Simulation summary

compound & case & method & remark & workfunction [eV] \\
\hline
ReWSe$_{4}$ & ultrathin sheet, biaxial strain ε$_{∥}$ = +2.4% & PBEsol & - & 4.8 \\
Pt$_{3}$Te$_{2}$ & ultrathin sheet, biaxial strain ε$_{∥}$ = -2% & revPBE & - & 3.6 \\
MgGeSe3 & sheet & PBEsol & doubtful & 6.4 \\
ReSTe & ultrathin sheet, in the WSTe lattice & PBEsol & doubtful & 3.9 \\
In2GaSe4 & sheet & PBEsol & doubtful & 4.2 \\
Nb$_{2}$PdTe$_{6}$ & ultrathin sheet, biaxial strain ε$_{∥}$ = -0.75% & r²SCAN & - & 4.8 \\
WTaS$_{4}$ & ultrathin sheet, uniaxial strain of +1.5% in the sheet plane, transverse to the shortest primitive vector & PBE & - & 5.8 \\
ordered ZrSnTe$_{1.5}$Se$_{2.5}$ & ultrathin sheet & PW91 & - & 5.7 \\
TaSe2 & sheet & PBEsol+SOC & - & 5.4 \\
Cr$_{3}$Se$_{4}$ & ultrathin sheet, uniaxial strain of +2% parallel to the shortest primitive vector, no Poisson relaxation & LDA & - & 5.2 \\
ReMo$_{3}$S$_{8}$ & ultrathin sheet, biaxial strain ε$_{∥}$ = +1% & PBE & - & 4.3 \\
ordered W$_{0.5}$Mo$_{0.5}$Te$_{2}$ & ultrathin sheet, uniaxially strained by -1% along a shortest lattice vector & PBEsol & - & 4.4 \\
ZrMoSe$_{2}$Te$_{2}$ & ultrathin sheet & LDA & doubtful & 5.3 \\
PtHfSe$_{2}$Te$_{2}$ & ultrathin sheet, biaxial strain ε$_{∥}$ = -0.75% & PBEsol & doubtful & 4.6 \\
ordered SnPtS$_{2}$Te$_{1.5}$Se$_{0.5}$ & ultrathin sheet & WC & doubtful & 4.7 \\
HfSrTe$_{6}$ & ultrathin sheet & PBE & doubtful & 4.3 \\
WTaTe$_{4}$ & ultrathin sheet, biaxial strain ε$_{∥}$ = +2% & revPBE & - & 4.7 \\
WNbS$_{2}$Te$_{2}$ & ultrathin sheet, biaxial strain ε$_{∥}$ = -1% & rVV10 & doubtful & 4.8 \\
RuPO$_{3}$ & ultrathin sheet & WC & doubtful & 5.3 \\
VHfSe$_{2}$Te$_{2}$ & ultrathin sheet & PBE & doubtful & 5.2 \\
TaS$_{2}$ & ultrathin sheet & r²SCAN & - & 5.1 \\
WTe$_{2}$ & ultrathin sheet, biaxial strain ε$_{∥}$ = +1.5% & revPBE & doubtful & 4.5 \\
Si & ultrathin sheet & PBE+D3(BJ) & - & 4.6 \\
InSbTe$_{3}$ & ultrathin sheet & PBE & - & 5.1 \\